Simulation summary

Formula; Theory; Remark; Mean barrier height [eV]; Least buckling of a nitride plane [Å]; Depth of the electron gas [Å]; Subband splitting [eV]
Zr on nitride planes Al·Al·Al·Al·Al·Al·Ga·Al·Al·Al·Al·Ga·Ga·Ga on GaN at +0.5% strain, In in channel plane 2; LDA; planes in order from the GaN; 1.42; 0.53; 3.38; 0.821